compound; space group; functional; result
MgTeO4; I4_1md; r²SCAN; total magnetic moment per atom 0.0 Bohr magnetons per atom
(NO2)PF6; R-3; optB86b-vdW; density 2.61 g/cm3
RbAgTe (rubidium silver telluride); I4_1md; r²SCAN+rVV10, averaged at 300 K; ⟨mh*⟩ 0.27 m0
HfTi2N2; Cmmm; r²SCAN; total magnetic moment per atom 0.0 Bohr magnetons per atom
CsAg2PS4; C2; GGA-PBEsol; density 3.99 g/cm3
LaTaF8 (lanthanum tantalum fluoride); P422; DD-r²SCANH with spin-orbit coupling; smallest vertical gap relative to the band gap Eg, both from DD-r2SCANH 0.06 eV
Ni4Sn3P9; R3; r²SCAN, from the Fermi surface; ⟨ωp⟩ 1.60 eV
Ti-Zn compound TiZn7; Fm-3m; r²SCAN; "density 7.17 g/cm3; energy above the convex hull of competing phases 65 meV per atom; E_coh 1.93 eV/atom; total density of states (TDOS) at EF 0.55 per eV per atom"
ScPtH3 (scandium platinum hydride); Cmcm; r²SCAN; "density 8.96 g/cm3; energy above the convex hull of competing phases 32 meV per atom; E_coh 3.93 eV/atom; total density of states (TDOS) at EF 0.28 per eV per atom"
RbAuCrO4 (rubidium gold chromium oxide); Cmcm; r²SCAN+rVV10; total magnetic moment per atom 0.0 Bohr magnetons per atom
LuZnAlH (lutetium zinc aluminum hydride); P4/nmm; r²SCAN; "density 7.79 g/cm3; E_coh 3.44 eV/atom; total density of states (TDOS) at EF 0.213 per eV per atom"
Th2N2ClF; P4/nmm; r²SCAN; calculated direct band gap 3.40 eV
Mg-Au-Al compound Mg2AuAl3; P6_3/mmc; r²SCAN; "density 5.11 g/cm3; energy above the convex hull of competing phases 10 meV per atom; E_coh 3.20 eV/atom; total density of states (TDOS) at EF 0.25 per eV per atom"
Ni-Pd-Zn compound NiPdZn2; P4/mmm; phonons alone in r²SCAN, at 300 K; electronic mean free path ℓ at room temperature calculated with r²SCAN 25.9 nm
BPSe4; I222; HSE; calculated direct band gap 1.69 eV
Ge2PoO6; P-31m; r²SCAN; electronic part of the relative permittivity at the r²SCAN level 5.16